Computed values

Within r2SCAN+rVV10 with HSE06 band edges, a film of CoCr₂O₄(111) on WSe₂(0001) is found to have a valence offset (film less substrate) of -1.07 eV and a conduction offset (film less substrate) of 1.37 eV.
P21/c HfO2(111) on Pbam PbZrO3(100) was studied in r2SCAN+rVV10, where its work of separation equals 1.12 J/m², its shortest distance across equals 2.05 Å and its interface dipole equals 0.253 eV.
Within r2SCAN+rVV10, the Ni₃S₂(011̄2)/HgCdO₂(111̄) interface is found to have a shortest distance across of 1.88 Å and an interface dipole of 0.936 eV.
Within r2SCAN+rVV10, a Fe(110) coating on N-terminated TaN(101̄2) (tungsten carbide structure) is found to have a spacing of 1.40 Å.
Within r2SCAN+rVV10 with HSE06 band edges, Pnma YAlO3(100) on R-3 MgTiO3(10-14) is found to have a valence offset (film less substrate) of 0.585 eV and a conduction offset (film less substrate) of 2.67 eV.
the TaC(100)/TiSi₂(021) [Cmcm] interface, coincidence cell 3 was studied in r2SCAN+rVV10, where its work of separation equals 1.67 J/m², its shortest distance across equals 1.93 Å and its contact potential equals -1.28 eV.
Within r2SCAN+rVV10 with HSE06 band edges, a film of Li₃PO₄(100) on MgSiN₂(120) is found to have a valence offset (film less substrate) of -3.05 eV and a conduction offset (film less substrate) of -0.671 eV.
Within derived from HSE06 and from an estimate of the branch point (r2SCAN+rVV10), Cd₄Sr₄SbAs₃F₄ (space group P4mm, No. 99) is found to have a shifted height of the branch point above the valence-band top of -0.1 eV.
Within r2SCAN+rVV10 with HSE06 band edges, a film of CaO(100) on ScAl₃C₃(101̄4), coincidence cell 2 is found to have a valence offset (film less substrate) of -3.61 eV and a conduction offset (film less substrate) of 0.969 eV.
the LiBr(100)/NaCl(100) interface was studied in r2SCAN+rVV10, where its work of separation equals 0.502 J/m², its shortest distance across equals 2.60 Å and its interface dipole equals 1.28 eV.
HfSi3 on amorphous HfO2 was studied in DFT (r2SCAN) (remark: a learned potential made the glass; this method failed a lab check: effective work function on HfO₂), where its effective work function equals 3.87 eV.
Fm-3m BaF2(110) on Fm-3m PbSe(110), fit 2 was studied in r2SCAN+rVV10 with HSE06 band edges, where its valence offset (film less substrate) equals -4.63 eV and its conduction offset (film less substrate) equals 3.89 eV.
the Mg(0001)/Pt₂Si(112) interface, coincidence cell 4 was studied in r2SCAN+rVV10, where its work of separation equals 2.79 J/m², its shortest distance across equals 2.63 Å and its contact potential equals -1.49 eV.
the Ag(100)/Ti₂C(100) interface was studied in r2SCAN+rVV10, where its work of separation equals 2.01 J/m², its shortest distance across equals 2.44 Å and its contact potential equals 0.475 eV.
Within r2SCAN+rVV10 with HSE06 band edges, P63/mmc Ru(0001) on R-3c Al2O3(0001) (remark: this method failed a lab check: a barrier's change between two metals on one substrate) is found to have an electron barrier of 3.75 eV and a hole barrier of 4.44 eV.
Within r2SCAN with hybrid band edges, amorphous Y0.9Zr0.1O0.94N0.4 on 4H-SiC (remark: a learned potential made the glass) is found to have a hole barrier of 0.678 eV.